Simulation summary

Within PBEsol+DMFT at 600 K, AlLa<sub>2</sub>MnO<sub>6</sub> (space group P2<sub>1</sub>/c) (double counting: following, kelvin: 600) is found to have a magnetic ions' share of the states at the poorer edge of that gap of 65 %.
Within PBEsol+DMFT at 600 K, alpha-CoO<sub>6</sub>V<sub>2</sub> is found to have a magnetic ions' share of the states at the poorer edge of that gap of 4 %.
FeLa<sub>3</sub>O<sub>6</sub> (space group Cmc2<sub>1</sub>) was studied in PBEsol+DMFT at 600 K, where its magnetic ions' share of the states at the poorer edge of that gap equals 22 %.
Within PBEsol+DMFT at 600 K, Ba<sub>2</sub>CoMnO<sub>6</sub> (space group C2/m) (double counting: following, kelvin: 600) is found to have a magnetic ions' share of the states at the poorer edge of that gap of 66 %.
CoO<sub>6</sub>Pb<sub>2</sub>W (space group C2/m) was studied in PBEsol+DMFT at 600 K, where its magnetic ions' share of the states at the poorer edge of that gap equals 5 %.
Cl<sub>9</sub>Cs<sub>3</sub>V<sub>2</sub> (space group P-3m1) (double counting: following, kelvin: 600) was studied in PBEsol+DMFT at 600 K, where its magnetic ions' share of the states at the poorer edge of that gap equals 81 %.
Within PBEsol+DMFT at 600 K, AgMnO<sub>2</sub> (space group C2/m) (double counting: following, kelvin: 600) is found to have a magnetic ions' share of the states at the poorer edge of that gap of 44 %.
Li3Ni2RuO6 (space group C2/m) (double counting: following, kelvin: 600) was studied in PBEsol+DMFT at 600 K, where its magnetic ions' share of the states at the poorer edge of that gap equals 56 %.